- Pbcn-phase Hf0.5Zr0.5O2 with Ca and Ta substituting 3.12% and 6.25% of the cations, respectively, fully relaxed, single Zr15Hf14Ta2CaO64 SQS: HSE06 on r2SCAN+rVV10 geometries (remark: not checked against measurements) energy of the highest filled state with respect to the polar Pca2_1 phase's, with the anions as the alignment reference -0.32 eV, E_CBM − E_CBM(polar Pca21 phase), aligned at the anions 0.23 eV
- vacancy-compensated Ga-doped Hf0.25Zr0.75O2 (monoclinic, P21/c) with 6.25% Ga on cation sites and 1.56% vacancies on O sites, fully relaxed, single Zr23Hf7Ga2O63 SQS: HSE06 on r2SCAN+rVV10 geometries (remark: not checked against measurements) energy of the highest filled state with respect to the polar Pca2_1 phase's, with the anions as the alignment reference 0.02 eV, E_CBM − E_CBM(polar Pca21 phase), aligned at the anions 0.14 eV
- antipolar orthorhombic (Pbca) ZrO2 with N on 1.56% of the anion sites and H on 1.56% of the anion sites, stress-free, Zr32O62NH cell: HSE06 on r2SCAN+rVV10 geometries (remark: not checked against measurements) energy of the highest filled state with respect to the polar Pca2_1 phase's, with the anions as the alignment reference -0.01 eV, E_CBM − E_CBM(polar Pca21 phase), aligned at the anions -0.12 eV